When an ordered monolayer of the silanetriol C12H12O3Si (O-H* + R-Si(OH)3 → O-Si(OH)2R* + H2O, R = biphenyl-4-yl) on 4H-SiC(0001), with one OH on each top Si atom (4.07 molecules per nm², 2 per cell) is calculated with rev-vdW-DF2 (remark: this kind of calculation missed its lab check; on the hexagonally stacked one of this polytype's two terraces; such tilts were far too large; the silanes aren't cross-linked), the average inclination of the tails to the substrate normal is 29.5 deg.
When a K atom occupying a Bi lattice site (KBi) in rhombohedral Bi2Se3 (best-case growth conditions for incorporation, μ_K = -2.66 eV and μ_Bi = -1.09 eV with the elemental standard states as zero) is calculated with r2SCAN+rVV10 with HSE06 band edges (remark: not checked against measurements), the ΔEf(q = 0) with the Fermi energy at the VBM is 1.55 eV, the ΔEf(q = -2) with the Fermi energy at the VBM is 1.73 eV and the E_form (EF at midgap) is 0.92 eV.
We ran r2SCAN on a regular As-As bond near the interface of Al2O3 on As-terminated GaAs(001) (1.5 Å into the GaAs from interface 2, the lower As-terminated (001) face of GaAs against Al2O3, at a site bonded to 1 Al + 1 As + 2 Ga) (remark: one site in one model; one charge is only metastable; a lower state of another sort isn't counted; a charge may be bound only by the small cell; the same calculation in HSE06 missed its lab check) and found that its ε(0/-1) − E_VBM, GaAs is 0.97 eV.
We ran r2SCAN on HSE06 geometries on a La atom occupying a Zr lattice site complexed with an O vacancy (LaZr–VO) in baddeleyite (ZrO2) (charge -2, spin 1/2, on the O site with 3 Zr at a mean 2.09 Å, about C1 symmetry, nucleus: Zr with 7 O at 2.06 to 2.26 Å, 3.55 Å from the atom with the most spin) and found that its ∫(ρ↑ − ρ↓) dV over the atom's Voronoi cell is 0.010 electrons.
When a P42/mnm bct AlN (100) film, free-standing, 6 cation layers (2×1 slab with H2O adsorbed on both sides, 3 per 33 Å² on each, indexed to a 5.3 × 5.3 × 3.1 Å cell) is calculated with r2SCAN+rVV10 (remark: not checked against measurements), the cation interlayer relaxation Δd_1,2 vs. bulk (counted from the surface inward, top and bottom averaged) is 0.4 %, the cation interlayer relaxation Δd_2,3 vs. bulk (counted from the surface inward, top and bottom averaged) is -0.3 % and the cation interlayer relaxation Δd_3,4 vs. bulk (counted from the surface inward, top and bottom averaged) is -0.1 %.
We ran rev-vdW-DF2 on the surface reaction cyclo[CCHCHCHCH]ad → cyclo[CCCHCHCH]ad + Had on Al/Cu-terminated θ-CuAl2(101) (remark: not checked against measurements) and found that its energy change of the surface reaction, each species adsorbed on its own is 0.25 eV.
When monoclinic (P21/c) Hf0.5Zr0.5O2 where La occupies 12.5% of the cation sites and F occupies 6.25% of the anion sites (stress-free, Hf14Zr14La4O60F4 SQS supercell, one configuration) is calculated with r2SCAN+rVV10, the mass density ρ is 7.652 g/cm3 and the effective polar vibrational mode frequency is 313 cm⁻¹.
When an O dangling bond on a single Si near the SiO2/Si(001) interface (model 3) (5.3 Å into the amorphous SiO2 from interface 1, total charge 0, reaction: O-H + H′2 → O-H′ + HH′) is calculated with r2SCAN (remark: one path at one site in one model; the same calculation in HSE06 missed its lab check), the ETS − EIS is 2.75 eV.
When Ru diffusion along the Σ5 (210)[001] symmetric tilt grain boundary in fcc Rh is calculated with PBEsol (remark: the same calculation in r2SCAN missed its lab check; not relaxed in its magnetic state), the activation energy in the easiest direction minus the bulk value is -2.15 eV and the minimum Qgb plus segregation energy, relative to lattice diffusion is -2.20 eV.
We ran r2SCAN on a Zn atom (bonded to 4 O; to 5 O without the defect; 2.50 Å from the defect) at an O vacancy (charge 0; the missing O was bonded to 1 In, 1 Ga and 2 Zn; nearest metals In at 1.5 Å, Zn at 1.8 Å, Ga at 2.0 Å, Zn at 2.5 Å and Ga at 3.6 Å) in amorphous In-Ga-Zn oxide (In:Ga:Zn = 1:3:2) (remark: not checked against measurements; a learned potential made the glass; with the core hole its sign may differ) and found that its initial-state contribution to the Zn 1s binding energy shift from the average over Zn atoms in the defect-free film is 0.25 eV and its initial-state zinc 1s core-electron binding energy minus that of the same atom without the defect is 0.44 eV.
When an O atom (bonded to 3 In and 1 Zn; to 3 In without the defect; 3.10 Å from the defect) at interstitial H (charge -1; as a hydroxyl; nearest metals Zn at 2.5 Å, Zn at 2.6 Å, In at 2.8 Å, Ga at 3.0 Å and In at 3.2 Å) in amorphous In-Ga-Zn oxide (In:Ga:Zn = 2:1:3) is calculated with HSE06 on r2SCAN geometries (remark: such values missed their lab check; a learned potential made the glass; it may ionize in a larger cell; metals trap two of the electrons, and in HSE06 such forms are almost never as stable as charge +1; includes a lasting rearrangement of the glass; the sign means little, as η is near 1), the oxygen-17 quadrupolar coupling C_Q is 2.35 MHz.
When HBr* + O* → OH* + Br* on the Mo/Si-terminated (110) surface of tetragonal MoSi2 is calculated with optB88-vdW//rev-vdW-DF2 (remark: not checked against measurements), the energy change of the surface reaction, each species adsorbed on its own is -0.89 eV.
When Si2Cl6 adsorbate on CoSi2(111) (Si termination) precovered with acetylacetonate at 3.4 nm⁻² (1.49 nm² cell, acac: acetylacetonate) is calculated with rev-vdW-DF2 (remark: this method missed its lab check on clean surfaces; the surface itself rearranges; the layer rearranges into a lower form than its reference; the layer has a lower arrangement that the search missed), the adsorbate binding energy (negative = attractive) is -0.44 eV.
We ran PW6B95-D3(BJ)//ωB97X-D3(BJ) on the gas-phase abstraction Rh(EtCp)(CO)2 + O → Rh(cyclo[C(CH2CH2)CHCHCHCH])(CO)2 + OH (remark: the same calculation in ωB97M-V missed its lab check on transition metals' reaction enthalpies) and found that its ΔH_rxn at 298 K is -5.4 kJ/mol.
We ran PBEsol ΔSCF on r2SCAN geometries on an N atom (bonded to 1 Al at 1.90 Å and 4 Ti at 1.97 to 2.37 Å; bonded to the added Al; in the electrode's outer plane) at Al on Ti's site (1.0 Å outside the electrode's outer plane) in a stack of metal-insulator-metal stack of monoclinic (010) ZrO2 with (001) TiN electrodes and an additional oxygen dose of 5.5 × 10¹⁴ atoms/cm² (remark: atoms' shifts narrowly missed their lab check; one small model of the interface; atoms move off their sites) and found that its N 1s core-level shift relative to the same atom in the defect-free structure is -0.17 eV, its ΔEB^initial(N 1s) vs. the same atom without the defect is -0.37 eV and its final-state component of the N 1s CLS vs. the same atom in the defect-free cell is 0.20 eV.
When the reaction H(g) → H(surface) on Ge(110)-H surface with 8.8 nm⁻² of additional adsorbed H on top of one H per top Ge atom (A = 1.36 nm² per surface cell) is calculated with rev-vdW-DF2//r2SCAN+rVV10 (remark: r2SCAN+rVV10 missed its lab check on metals; a rebuilt layer, which a real surface needn't reach), the cumulative average reaction energy up to this coverage, starting from zero is -2.21 eV.
When Ge diffusing by the vacancy mechanism in cubic Sc-Al compound ScAl (Pm-3m) (Ge_Sc + V_Sc start, lowest-energy pair with Ge on the Al site, rich limits from the elemental phases or spontaneous vacancy formation, competing phases ignored) is calculated with optB86b-vdW on r2SCAN geometries (remark: the same calculation in r2SCAN missed its lab check; an upper bound; diffusion in real samples may be far faster), the activation energy of diffusion with equilibrium vacancies, Sc-rich is 1.88 eV and the activation energy of diffusion with equilibrium vacancies, Al-rich is 0.93 eV.
When an Al atom occupying a Hf lattice site complexed with an Al atom occupying a Hf lattice site (AlHf–AlHf) in polar orthorhombic HfO2 (Pca2_1) (charge -1, spin 1/2, about C1 symmetry, nucleus: O with 1 Al at 2.03 Å, 2 Hf at 2.05 to 2.16 Å and 1 O at 2.23 Å, 2.23 Å from the atom with the most spin) is calculated with HSE06 (remark: this charge is never the stable one; the electron may be partly the host's own), the p-orbital spin population in the atom's PAW sphere is 0.202 electrons.
We ran r2SCAN on a Ga atom (bonded to 5 O; 3.84 Å from the defect) at an O vacancy (charge +2; the missing O was bonded to 1 In, 2 Ga and 1 Zn; nearest metals In at 2.4 Å, Ga at 2.5 Å, Zn at 2.7 Å, Ga at 2.8 Å and Zn at 3.2 Å) in a-InGaZnO (In:Ga:Zn = 1:4:1) (remark: not checked against measurements; a learned potential made the glass; includes a lasting rearrangement of the glass; without the cell's charged background, about 0.2 eV higher per unit of positive charge; with the core hole its sign may differ) and found that its initial-state contribution to the Ga 1s binding energy shift from the average over Ga atoms in the defect-free film is -0.11 eV and its initial-state gallium 1s core-electron binding energy minus that of the same atom without the defect is -0.13 eV.
We ran PBEsol on tetragonal Sn (I4_1/amd) (tI4 β-Sn-type structure, tension along [001] under uniaxial stress) (remark: past the first instability in r2SCAN) and found that its tensile stress (true) at 5% extension is 3.03 GPa, its tensile stress (true) at 7.5% extension is 3.89 GPa, its tensile stress (true) at 10% extension is 4.47 GPa, its tensile stress (true) at 12.5% extension is 4.84 GPa, its tensile stress (true) at 15% extension is 5.04 GPa and its tensile stress (true) at 16.2% extension is 5.06 GPa.
We ran r2SCAN on an O vacancy near the interface of HfO2/SiO2 on Si(110) (0.3 Å into the amorphous SiO2 from interface 2, the first interface of SiO2 with HfO2, at a site bonded to 1 Hf + 1 Si, Fermi level at the VBM of Si, against O2 molecules) (remark: one site in one model; not checked against measurements) and found that its defect formation energy in charge state 0 is 5.61 eV.
We ran rev-vdW-DF2 on a single Ge atom adsorbed on clean GaN(10-10) (remark: the same calculation in r2SCAN+rVV10 missed its lab check on barriers; the adatom is metastable, as it's lower once it enters or rearranges the surface; assumes that the spin changes freely along the path) and found that its hopping barrier along the easiest diffusion direction is 0.472 eV and its surface migration energy by the hopping mechanism, second easiest direction is 1.705 eV.
We ran HSE06 on a Cr atom occupying a Zn lattice site (CrZn) in zinc-blende ZnS (most stable geometry for each charge state) (remark: not checked against measurements) and found that its ε(0/-1) − E_VBM at ΔV/V = -1.5% (hydrostatic) is 2.698 eV, its ε(0/-1) − E_VBM at ΔV/V = +1.5% (hydrostatic) is 2.701 eV, its charge transition level ε(0/-1) relative to the VBM at -2% biaxial strain in the (001) plane, most favorable defect orientation is 2.681 eV, its charge transition level ε(0/-1) relative to the VBM at +2% biaxial strain in the (001) plane, most favorable defect orientation is 2.691 eV, its defect level E(0/-1) − Ev in the most stable orientation, uniaxially stressed along [110] to -1% strain is 2.670 eV and its defect level E(0/-1) − Ev in the most stable orientation, uniaxially stressed along [110] to +1% strain is 2.698 eV.
When N on O's site near the interface of amorphous SiO2 on amorphous InGaZnO4 (1.3 Å into the amorphous SiO2 from interface 1, at a site bonded to 2 Si + 1 Zn) is calculated with HSE06 (remark: one site in one model), the net spin polarization N↑ − N↓ in charge state 0 is 1 Bohr magnetons, the nearest-neighbour distance of the N atom (N–Si), q = 0 is 1.741 Å, the IAO charge of the N atom, charge state 0 is -0.88 e and the Hirshfeld spin moment of the N atom carrying the most spin, charge state 0 is 0.71 Bohr magnetons.